{"compound": "substitutional C on an O site with added H near the amorphous HfO2/amorphous InGaZnO4 interface", "system": "depth in a-InGaZnO4 = 6.1 Å, relative to interface 1", "method": "hybrid DFT (HSE06)", "remark": "one site in one model; its depth differs with its charge; this method missed its lab check", "isotropic hyperfine coupling constant A_iso of the 67Zn nucleus with the most spin density, charge state +4 [MHz]": 532.0}